First-principles data

Y2BiSbTe6 (Pm, No. 6) | WC (remark: doubtful: it includes the strain energy of another functional's geometry) | formation energy -0.73 eV/atom
SrSiTeO6 (P-6c2, No. 188) | r²SCAN+D3(BJ)-ATM | effective mass of electrons 0.56 m_e